Calculated properties

* ZnTiO3(110) surface [Cmc21], 11.8 Å film: HSE06 computed minimum direct band gap 4.569 eV [experimental value: bulk ZnTiO3 (R-3): band gap 3.1 eV]